Calculated properties

Q: What does r2SCAN give for a Rh-on-In substitution (Rh_{In}) in TlSe-type In0.5Ga0.5Te in I4/mcm (site fraction 1/8) (remark: doubtful: the run may have ended in a false, metastable or unconverged electronic or spin state)?
A: The calculated gap between filled and empty levels is 0.022 eV.